* La2Pt6Ga in No. 12: DFT (LDA) electronic density of states near the Fermi level (within about 0.4 eV) 0.386 states/eV per atom
* Hf3Ta2S3Se7 in No. 156, Sb atom occupying a Se lattice site (Sb_Se) (site 4 of 7), 1 out of 21: HSE06+D3(BJ) electronic density of states near the Fermi level (within about 0.4 eV) 0.295 states/eV per atom